With DFT (r2SCAN), we obtain for zinc aluminum selenide (ZnAl$_2$Se$_4$) (space group P$\bar{4}$2m, #111) an Al quadrupolar coupling constant C$_Q$ (absolute value) of 0.740 MHz, a highest NQR transition frequency for Al of 0.219 MHz, an electric field gradient V$_{zz}$ at Se of -16.9 ×10²¹ V/m² and a quadrupole asymmetry parameter for selenium of 0.29.
With DFT (r2SCAN), we obtain for Sc$_3$PdGa$_3$Si$_2$ (space group P$\bar{6}$2m, #189) a Pd quadrupolar coupling constant C$_Q$ (absolute value) of 12.1 MHz, a highest NQR transition frequency for Pd of 3.64 MHz, an electric field gradient V$_{zz}$ at Ga of -5.16 ×10²¹ V/m², a quadrupole asymmetry parameter for gallium of 0.11, a Ga quadrupolar coupling constant C$_Q$ (absolute value) of 21.4 MHz and a highest NQR transition frequency for Ga of 10.7 MHz.
With r2SCAN+rVV10, we obtain for Ca$_5$Sb$_3$Br (space group P6$_3$/mcm, #193) a Br quadrupolar coupling constant C$_Q$ (absolute value) of 11.3 MHz and a highest NQR transition frequency for Br of 5.66 MHz.
With DFT (r2SCAN), we obtain for KNaIrF$_6$ (space group P312, #149) a Na quadrupolar coupling constant C$_Q$ (absolute value) of 1.68 MHz, a highest NQR transition frequency for Na of 0.841 MHz, an electric field gradient V$_{zz}$ at F of 16.5 ×10²¹ V/m² and a quadrupole asymmetry parameter for fluorine of 0.24.
Calculations on BaAlCr$_2$O$_8$ (space group P1, #1) with r2SCAN+U yield an Al quadrupolar coupling constant C$_Q$ (absolute value) of 0.330 MHz and a highest NQR transition frequency for Al of 0.095 MHz.
With DFT (r2SCAN), we obtain for RbBiHgF6 (space group P312) a Bi quadrupolar coupling constant C$_Q$ (absolute value) of 111 MHz, a highest NQR transition frequency for Bi of 18.5 MHz, an electric field gradient V$_{zz}$ at F of 6.16 ×10²¹ V/m² and a quadrupole asymmetry parameter for fluorine of 0.79.
With DFT (r2SCAN), we obtain for LaPdZn$_{11}$ (space group C2/m, #12) a Pd quadrupolar coupling constant C$_Q$ (absolute value) of 15.7 MHz and a highest NQR transition frequency for Pd of 4.42 MHz.
Calculations on CeHICl (space group P6$_3$mc, #186) with r2SCAN+rVV10 yield an I quadrupolar coupling constant C$_Q$ (absolute value) of 113 MHz, a highest NQR transition frequency for I of 34.0 MHz, an electric field gradient V$_{zz}$ at Cl of -0.23 ×10²¹ V/m², a quadrupole asymmetry parameter for chlorine of 0.76, a Cl quadrupolar coupling constant C$_Q$ (absolute value) of 0.457 MHz and a highest NQR transition frequency for Cl of 0.250 MHz.
Calculations on ZrNi$_2$Cu (space group Pmmn, #59) with DFT (r2SCAN) yield a Ni quadrupolar coupling constant C$_Q$ (absolute value) of 3.47 MHz, a highest NQR transition frequency for Ni of 1.76 MHz, an electric field gradient V$_{zz}$ at Cu of 4.70 ×10²¹ V/m², a quadrupole asymmetry parameter for copper of 0.24, a Cu quadrupolar coupling constant C$_Q$ (absolute value) of 25.0 MHz and a highest NQR transition frequency for Cu of 12.6 MHz.
Calculations on HfTiIn2 (space group P4/mmm) with DFT (r2SCAN) yield a Ti quadrupolar coupling constant C$_Q$ (absolute value) of 17.2 MHz, a highest NQR transition frequency for Ti of 3.68 MHz, an electric field gradient V$_{zz}$ at In of -13.5 ×10²¹ V/m², a quadrupole asymmetry parameter for indium of 0.33, an In quadrupolar coupling constant C$_Q$ (absolute value) of 251 MHz and a highest NQR transition frequency for In of 41.5 MHz.
Calculations on CsLiReBr$_6$ (space group P$\bar{3}$1c, #163) with r2SCAN+rVV10 yield a Li quadrupolar coupling constant C$_Q$ (absolute value) of 0.011 MHz, a highest NQR transition frequency for Li of 0.005 MHz, an electric field gradient V$_{zz}$ at Re of 0.20 ×10²¹ V/m², a quadrupole asymmetry parameter for rhenium of 0.65, a Re quadrupolar coupling constant C$_Q$ (absolute value) of 9.54 MHz and a highest NQR transition frequency for Re of 2.67 MHz.
With DFT (r2SCAN), we obtain for Zr$_6$Ni$_2$N (space group C2/m, #12) a N quadrupolar coupling constant C$_Q$ (absolute value) of 0.183 MHz and a highest NQR transition frequency for N of 0.172 MHz.
With DFT (r2SCAN), we obtain for CaLa$_2$Ir$_2$ (space group P4/mbm, #127) a La quadrupolar coupling constant C$_Q$ (absolute value) of 35.5 MHz and a highest NQR transition frequency for La of 7.21 MHz.
With r2SCAN+rVV10, we obtain for Ca$_2$Sc$_2$Bi$_2$As (space group I4/mmm, #139) a Sc quadrupolar coupling constant C$_Q$ (absolute value) of 47.2 MHz, a highest NQR transition frequency for Sc of 10.0 MHz, an electric field gradient V$_{zz}$ at Bi of -17.1 ×10²¹ V/m², a quadrupole asymmetry parameter for bismuth of 0.00, a Bi quadrupolar coupling constant C$_Q$ (absolute value) of 175 MHz and a highest NQR transition frequency for Bi of 29.1 MHz.
With DFT (r2SCAN), we obtain for La$_2$ScIr$_4$Ge$_3$ (space group P$\bar{4}$m2, #115) a Sc quadrupolar coupling constant C$_Q$ (absolute value) of 7.35 MHz and a highest NQR transition frequency for Sc of 1.57 MHz.
With DFT (r2SCAN), we obtain for LaPd$_6$Al (space group P4/mmm, #123) an Al quadrupolar coupling constant C$_Q$ (absolute value) of 2.34 MHz and a highest NQR transition frequency for Al of 0.702 MHz.
With DFT (r2SCAN), we obtain for HfZnGa (space group Imma, #74) a Ga quadrupolar coupling constant C$_Q$ (absolute value) of 24.0 MHz and a highest NQR transition frequency for Ga of 12.3 MHz.
Calculations on CaNiPN (space group P4/nmm, #129) with DFT (r2SCAN) yield a Ni quadrupolar coupling constant C$_Q$ (absolute value) of 5.84 MHz, a highest NQR transition frequency for Ni of 2.92 MHz, an electric field gradient V$_{zz}$ at P of -0.69 ×10²¹ V/m², a quadrupole asymmetry parameter for phosphorus of 0.00, an electric field gradient V$_{zz}$ at N of 1.84 ×10²¹ V/m² and a quadrupole asymmetry parameter for nitrogen of 0.00.
With DFT (r2SCAN), we obtain for B2Co3Tm (space group P6/mmm, hexagonal) a B quadrupolar coupling constant C$_Q$ (absolute value) of 0.252 MHz and a highest NQR transition frequency for B of 0.126 MHz.
Calculations on CsBaPaS$_4$ (space group I4mm, #107) with r2SCAN+rVV10 yield a Ba quadrupolar coupling constant C$_Q$ (absolute value) of 28.6 MHz, a highest NQR transition frequency for Ba of 14.3 MHz, an electric field gradient V$_{zz}$ at Pa of -18.0 ×10²¹ V/m² and a quadrupole asymmetry parameter for protactinium of 0.00.
Calculations on Sc$_2$Pd$_5$Zn (space group Pbam, #55) with DFT (r2SCAN) yield a Zn quadrupolar coupling constant C$_Q$ (absolute value) of 7.44 MHz and a highest NQR transition frequency for Zn of 2.23 MHz.
Calculations on BABF (BaAl(BO$_3$)F$_2$) (space group P$\bar{6}$2c, #190) with DFT (r2SCAN) yield an Al quadrupolar coupling constant C$_Q$ (absolute value) of 5.45 MHz, a highest NQR transition frequency for Al of 1.63 MHz, an electric field gradient V$_{zz}$ at B of 2.56 ×10²¹ V/m², a quadrupole asymmetry parameter for boron of 0.00, a B quadrupolar coupling constant C$_Q$ (absolute value) of 2.51 MHz and a highest NQR transition frequency for B of 1.26 MHz.
Calculations on La$_3$(TeO$_6$)(BO$_3$) (space group P6$_3$, #173) with DFT (r2SCAN) yield a B quadrupolar coupling constant C$_Q$ (absolute value) of 2.62 MHz, a highest NQR transition frequency for B of 1.31 MHz, an electric field gradient V$_{zz}$ at Te of -1.59 ×10²¹ V/m² and a quadrupole asymmetry parameter for tellurium of 0.00.
Calculations on Li2PtI6 (space group R-3) with r2SCAN+rVV10 yield an I quadrupolar coupling constant C$_Q$ (absolute value) of 1289 MHz and a highest NQR transition frequency for I of 386 MHz.